Simulation summary

Task: estimate the r2SCAN+rVV10 result for ordered Mg0.5Hg0.5F2 [P21/c].
Answer: density 6.77 g/cm³, energy above competing phases 39 meV/atom and cohesive energy 3.75 eV/atom

Task: estimate the r2SCAN meta-GGA result for Fe2Co3Al [P-3m1].
Answer: formation energy -0.34 eV per atom